| crystal | space group | case | method | density of states within about 0.2 eV of the Fermi energy [states/eV per atom] |
|---|---|---|---|---|
| B19 MoPt (100) | - | 6.7-Å-thick slab | DFT (PBE) | 1.157 |
| NiSbS | P213 | (001) surface, 8.8 Å film | DFT (PBEsol) | 0.447 |